Calculated properties

Within DFT-r2SCAN, LiCo(CO3)2 in P-31c is found to have an average volume per atom of 8.7 Å³ per atom. tetragonal MnLi2TeSe in P42mc was studied in DFT-HSE06, where its theoretical energy band gap equals 2.56 eV. Within DFT-r2SCAN, trigonal LiGeI3 in P3m1 is found to have an ε_elec from r2SCAN of 5.53. anti-Ruddlesden-Popper Sr4P2O in I4/mmm was studied in DFT-PBE, where its average volume per atom equals 26.6 Å³ per atom. Within r2SCAN+rVV10, tetragonal NbGdO4 in I41/a is found to have a heat of formation of -3.46 eV atom⁻¹. Within DFT-HSE06, monoclinic AlInAg2Se4 in Pc is found to have a theoretical E_g^dir of 1.68 eV. orthorhombic BiTlMg in Pnma was studied in r2SCANh, where its heat of formation equals -0.23 eV atom⁻¹. Within r2SCAN+D4, triclinic P3O2F11 in P1 is found to have a D_calc of 2.48 g/cm3 and a decomposition energy ΔE_d (compound minus competing phases) of 18 meV atom⁻¹. Tl2ZrBr6 in P4/mnc was studied in rev-vdW-DF2, where its energy required to release solid Br equals 1.71 eV per Br atom. Within DFT-PBE, orthorhombic LaB3O6 in Cccm is found to have a net magnetization of 0.00 Bohr magnetons per atom. rhombohedral HfCl in R-3m was studied in DFT-PBE, where its average volume per atom equals 24.9 Å³ per atom. rhombohedral Sc2CS in R-3m was studied in r2SCAN+rVV10, where its D_calc equals 3.67 g/cm3, its atomisation energy per atom equals 6.39 eV atom⁻¹ and its D(E_F) equals 0.032 per eV per atom. Within DFT-r2SCAN, cubic InLu3N4 in Pm-3m is found to have a heat of formation of -1.51 eV atom⁻¹. Within DFT-r2SCAN, hexagonal Rh6NaGe4 in P-6m2 is found to have an average volume per atom of 15.3 Å³ per atom. YFe4Co in P-6m2 was studied in DFT-r2SCAN, where its theoretical energy band gap equals 0.00 eV. Within DFT-r2SCAN, Ni5H in I4/m is found to have a frozen-geometry energy gain of ferromagnetic over antiparallel order of 50.9 meV per magnetic atom, a change in E_AFM − E_FM per 1% volume expansion of 0.57 meV per magnetic atom, an excess volume ΔV/V of the FM configuration over the antiparallel configuration of 0.39 % and a local moment size ratio m_FM/m_AFM of 1.69.